Simulation summary

## MoLi2OF5 in No. 8
r2SCAN+U results
avg. spin mag. moment per Mo (own + induced): 1 μ_B

## strontium lead chromium fluoride SrPb2CrF8 in No. 2
r2SCAN+U results
avg. spin mag. moment per Cr (own + induced): 4 μ_B

## manganese tungsten oxide MnWO4 in No. 14
r2SCAN+U results
avg. spin mag. moment per Mn (own + induced): 5 μ_B

## CuKAsO4 in No. 82
r2SCAN+U results
avg. spin mag. moment per Cu (own + induced): 1 μ_B

## AuCr2HS4 in P-6m2
r2SCAN meta-GGA results
avg. spin mag. moment per Cr (own + induced): 3 μ_B

## NiInGaF6 in P312
r2SCAN+U results
avg. spin mag. moment per Ni (own + induced): 2 μ_B

## perovskite InGdO3
r2SCAN meta-GGA results
avg. spin mag. moment per Gd (own + induced): 7 μ_B

## magnesium manganese oxide Mg2Mn3O8 in No. 160
r2SCAN+U results
avg. spin mag. moment per Mn (own + induced): 3 μ_B

## K2NiF4-type FeK2F4
r2SCAN+U results
avg. spin mag. moment per Fe (own + induced): 4 μ_B

## strontium copper oxide SrCuO2 in No. 63
r2SCAN meta-GGA results
avg. spin mag. moment per Cu (own + induced): 0.61 μ_B

## barium lanthanum copper oxide BaLaCu2O5 in No. 123
r2SCAN meta-GGA results
avg. spin mag. moment per Cu (own + induced): 1.06 μ_B

## CaLaMnCrO6 in Pc
r2SCAN meta-GGA results
avg. spin mag. moment per Mn (own + induced): 2.87 μ_B
avg. spin mag. moment per Cr (own + induced): 2.88 μ_B